Calculated properties

* Ir6 cluster on defective freestanding 1L-MoS₂, with 1 of every 16 top-face S atoms missing, lowest total energy among the structures sampled, no cluster-surface reaction: HSE06+D3(BJ)//r2SCAN+rVV10 (remark: the same calculation in r2SCAN+rVV10 missed its lab check; each separated part has a vacancy of its own) energy gain per atom on clustering of isolated adatoms (positive if clustering is favorable) -0.54 eV, dissociation energy into adsorbed 4-atom and 2-atom clusters -0.77 eV
* elementary step TaF₂(ads) + H(ads) → TaF(ads) + HF(ads) on the Al-terminated (110) surface of Al₃Ta: RPBE//rev-vdW-DF2 (remark: the saddle is only one stage's, and another may be higher; DFT didn't follow the whole path) energy barrier measured from the isolated adsorbed reactants 1.93 eV
* wurtzite AlN with 8.33% Ca and 4.17% V on the cation sublattice, zero external stress, random alloy modelled by one Al₄₂Ca₄V₂N₄₈ SQS: PBEsol √(C_33^D/ρ) 9.73 km/s
* hcp Ru(0001) / 3 atomic planes of Ta-terminated rock-salt TaN(111) / CsCl-type NiAl(110) junction, bottom-to-top order, 21:16:11 commensurate interface supercell (surface cells per layer), max. strain 2.9%, layer-to-layer twist of close-packed rows 11°, then 11°: r2SCAN + Landauer transport (remark: this method missed its lab check on sharp joins of pure metals; an idealized interface) ASR (area-specific resistance) 1.48 fΩ m², mean probability of electron backscattering into the lower Ru for incidence from that side 74.1 %, R̄ for electrons incident from the upper NiAl 56.7 %, Landauer–Büttiker conductance per unit area 0.4417 ×10¹⁵ S/m²